Calculated properties

[vdW-DF-cx] Ru2Co3Cu5 (P-6m2): density of states within about 0.4 eV of the Fermi energy = 0.846 states/eV per atom, spin polarization around the Fermi energy = -11.27 %, maximum site-projected spin moment = 1.181 μ_B
[PBEsol] Sr2Rh4NiSb3 (C222), substitutional Ag impurity at the Rh site (site 2 of 3), 1 of 12 replaced: density of states within about 0.4 eV of the Fermi energy = 0.806 states/eV per atom, spin polarization around the Fermi energy = -8.49 %, net spin magnetization integrated over the cell = 2.292 μ_B, maximum site-projected spin moment = 0.516 μ_B